compound	space group	functional	net magnetic moment μ [Bohr magnetons per atom]
AuRhGe2S6	Pm	r2SCAN+rVV10	0.00
Co2CuGe3	P212121	DFT (r2SCAN)	0.14